{"compound": "a single Si adatom on Ir(111)", "method": "PBEsol", "remark": "the same calculation in r2SCAN+rVV10 missed its lab check on barriers", "lowest hopping diffusion barrier [eV]": 0.331}
{"compound": "single tungsten adatom on tungsten (110) with antimony on a quarter of the top-layer lattice sites", "method": "r2SCAN+rVV10", "remark": "not checked against measurements; the adatom is metastable, as it's lower once it enters or rearranges the surface; it may sink or react before it hops; the adatom is partly embedded, or the surface buckles under it; the added element's arrangement is assumed", "lowest hopping diffusion barrier [eV]": 1.269, "energy barrier for the exchange mechanism with a surface atom [eV]": 0.190}
{"compound": "a single Mo adatom on Mo(110) with Co in a quarter of its top layer", "method": "r2SCAN+rVV10", "remark": "not checked against measurements; the added element's arrangement is assumed", "lowest hopping diffusion barrier [eV]": 0.791, "energy barrier for the exchange mechanism with a surface atom [eV]": 1.307}
{"compound": "isolated Ru_ad on Cu(111) with a 1/4 ML O adlayer", "method": "r2SCAN+rVV10", "remark": "not checked against measurements; the adatom is metastable, as it's lower once it enters or rearranges the surface; a lower route may have been missed; the added element's arrangement is assumed", "lowest hopping diffusion barrier [eV]": 1.304}
{"compound": "a single Ru adatom on one layer of pseudomorphic Ag on Ru(0001)", "method": "PBEsol", "remark": "not checked against measurements; the added element's arrangement is assumed", "lowest hopping diffusion barrier [eV]": 0.040}
{"compound": "isolated Ru adatom on F-covered Si(111) (F bound 1:1 to the top-layer Si atoms)", "method": "PBEsol", "remark": "the same calculation in r2SCAN+rVV10 missed its lab check on barriers; it lies within the top layers, so is no ordinary adatom; an idealized termination", "lowest hopping diffusion barrier [eV]": 2.071}
{"compound": "single Mo adatom on fcc Co(100)", "method": "r2SCAN+rVV10", "remark": "this method missed its lab check on barriers", "lowest hopping diffusion barrier [eV]": 0.342, "energy barrier for the exchange mechanism with a surface atom [eV]": 1.252}
{"compound": "isolated Mn adatom on Ta(110)", "method": "r2SCAN+rVV10", "remark": "this method missed its lab check on barriers", "lowest hopping diffusion barrier [eV]": 0.291}
{"compound": "a single O adatom on graphene", "method": "rev-vdW-DF2", "remark": "the same calculation in r2SCAN+rVV10 missed its lab check on barriers", "lowest hopping diffusion barrier [eV]": 0.708}
{"compound": "isolated Ir adatom on 2 ML of pseudomorphic Ir on Rh(111)", "method": "RPBE", "remark": "not checked against measurements; functionals disagree on its spin; the added element's arrangement is assumed", "lowest hopping diffusion barrier [eV]": 0.314}
{"compound": "individual rhodium atom on a bare (0001)-oriented alpha-Al2O3 substrate", "method": "r2SCAN+rVV10", "remark": "this method missed its lab check on barriers", "lowest hopping diffusion barrier [eV]": 0.450}
{"compound": "one Rh adatom on O/TiN(111) (θ_O = 1 ML, O on the sites of the next N layer)", "method": "RPBE", "remark": "the same calculation in r2SCAN+rVV10 missed its lab check on barriers; an idealized termination", "lowest hopping diffusion barrier [eV]": 0.143}
{"compound": "isolated Mo adatom on Ag(111)", "method": "PBEsol", "remark": "the same calculation in r2SCAN+rVV10 missed its lab check on barriers", "lowest hopping diffusion barrier [eV]": 0.037}
{"compound": "a single B adatom on monolayer MoS2", "method": "r2SCAN+rVV10", "remark": "this method missed its lab check on barriers; the adatom is metastable, as it's lower once it enters or rearranges the surface; it may sink or react before it hops", "lowest hopping diffusion barrier [eV]": 0.437}
{"compound": "isolated Ru adatom on Ni(100)", "method": "RPBE", "remark": "the same calculation in r2SCAN+rVV10 missed its lab check on barriers", "lowest hopping diffusion barrier [eV]": 0.848, "energy barrier for the exchange mechanism with a surface atom [eV]": 0.998}
{"compound": "single Ni adatom on θ-TaN(0001), with a full layer of NH in the places of the next N", "method": "rev-vdW-DF2", "remark": "the same calculation in r2SCAN+rVV10 missed its lab check on barriers; an idealized termination", "lowest hopping diffusion barrier [eV]": 0.721}